| formula | functional | remark | relative stability vs an adatom on the pristine sheet at the deepest site (negative = more stable) [eV] |
|---|---|---|---|
| single S atom on freestanding graphene with a pore formed by removing one C₆ ring and replacing the 6 edge atoms with O | r2SCAN+rVV10 | barely checked against measurements | -1.26 |
| single Si atom on freestanding graphene with a pore formed by removing one C₆ ring and replacing the 6 edge atoms with O | RPBE-D3(0) on r2SCAN+rVV10 geometries | barely checked against measurements; bonds of the sheet break open | -2.06 |